Calculated properties

crystal, functional, theoretical difference between the lowest direct and fundamental band gaps (E_dir − Eg) in DD-RSH-CAM [eV]
zinc-blende BePo, DD-RSH-CAM with spin-orbit coupling, 0.34